## aqueous cleavage of the Sn-O bond of Sn(CH3)(OH)2-OSn(OH)2CH3 (a cluster model of a tin-oxo resist) by HF2⁻ with NH4⁺, microsolvated by 3 additional H2O, c(preassociated etchant) = 1 mol/L, entering ligand first adds to the metal center
ωB97M-V/SMD//B3LYP-D4 results
remark: this method missed its lab check; includes the metal's uptake of water; the metal may hold too few waters; forms with a further bridge, which can be much lower, were left out
Gibbs energy of the reactant complex relative to the separated reactants (25 °C): 0.1 kJ/mol
Gibbs energy of the first transition state relative to the separated reactants (Sn-F forms, 25 °C): 4.4 kJ/mol
Gibbs energy of the first intermediate relative to the separated reactants (with the bond whole and a new group other than water on the metal, 25 °C): -38.1 kJ/mol
Gibbs energy of the second transition state relative to the separated reactants (Sn-F forms, 25 °C): 2.4 kJ/mol
Gibbs energy of the second intermediate relative to the separated reactants (with the bond whole and a new group other than water on the metal, 25 °C): -34.8 kJ/mol
Gibbs energy of the third transition state relative to the separated reactants (2 H transfers, 25 °C): -8.2 kJ/mol

## the aqueous cleavage of the Si-Si bond of SiH(SiH3)(OH)-SiH3 (a cluster model of silicon) by acid hydrolysis with H3O⁺, 3 further explicit waters, etchant at 1 mol/L, associative path
DLPNO-CCSD(T)/CBS//B3LYP-D4 plus ωB97M-V/SMD solvation results
remark: this method missed its lab check; probably too high, as the hydronium must stay beside the bond
Gibbs energy of the reactant complex relative to the separated reactants (25 °C): 29.0 kJ/mol
Gibbs energy of the first transition state relative to the separated reactants (Si-O forms and H transfer, 25 °C): 66.4 kJ/mol
Gibbs energy of the second transition state relative to the separated reactants (Si-Si breaks and 2 H transfers, 25 °C): 167.3 kJ/mol
Gibbs energy of the product complex relative to the separated reactants (25 °C): -49.8 kJ/mol

## Si-C bond breaking by F⁻ in the water-solvated SiF3-CH3 cluster model of a low-dielectric-constant organosilicate, 4 additional explicit H₂O, etchant at 1 mol L⁻¹, associative reaction path
ωB97M-V/C-PCM//B3LYP-D4 results
remark: this method missed its lab check
Gibbs energy of the reactant complex relative to the separated reactants (25 °C): 38.0 kJ/mol
Gibbs energy of the first intermediate relative to the separated reactants (adduct, 25 °C): -7.0 kJ/mol
Gibbs energy of the second transition state relative to the separated reactants (Si-O forms, 25 °C): 12.0 kJ/mol
Gibbs energy of the second intermediate relative to the separated reactants (adduct, 25 °C): 11.3 kJ/mol
Gibbs energy of the third transition state relative to the separated reactants (Si-C breaks and H transfer, 25 °C): 114.4 kJ/mol
Gibbs energy of the product complex relative to the separated reactants (25 °C): -115.5 kJ/mol

## wet-etch reaction in which aqueous F⁻ breaks the Si-Si bond of silicon modeled as a Si(SiH3)2(OH)-SiH3 cluster, no further explicit waters, etchant at 1 mol/L, associative path
ωB97M-V/SMD//B3LYP-D4 results
remark: this method missed its lab check; with so few waters the separated reactants lie too high, so the etchant seems too reactive
Gibbs energy of the reactant complex relative to the separated reactants (25 °C): -36.8 kJ/mol
Gibbs energy of the first transition state relative to the separated reactants (Si-F forms, 25 °C): -16.3 kJ/mol
Gibbs energy of the first intermediate relative to the separated reactants (adduct, 25 °C): -46.5 kJ/mol
Gibbs energy of the second transition state relative to the separated reactants (Si-Si breaks, 25 °C): -18.7 kJ/mol
Gibbs energy of the second intermediate relative to the separated reactants (with the bond broken and a new group on the center, 25 °C): -29.1 kJ/mol
Gibbs energy of the third transition state relative to the separated reactants (H transfer, 25 °C): -26.3 kJ/mol